DFT results

crystal & space group & functional & remark & formation energy per atom [eV/atom] \\
\hline
HgTiN2 & P63/mmc & DFT (PBE) & doubtful: it includes the strain energy of another functional's geometry & -0.33 \\
MnFe$_3$N & P4/mmm, no. 123 & DFT (PBEsol) & doubtful & -0.07 \\